First-principles data

Within r2SCAN ΔSCF on r2SCAN+rVV10 geometries, a Si atom (bonded to 3 C and Cl) of intact adsorbed SiMe3Cl on bare Cu(100) (coverage 0.99 per nm²) (remark: not checked against measurements) is found to have an initial-state part of the Si 2p3/2 shift (relative to Si bonded to 3 C and Cl in gaseous SiMe3Cl, after adding the adsorbate-free surface's work function) of 1.07 eV.